## Y<sub>2</sub>Sc<sub>2</sub>InN<sub>5</sub> in C2/m
PBEsol results
a-axis length: 10.99 Å
unit-cell parameter b: 3.320 Å
c-axis lattice parameter: 8.056 Å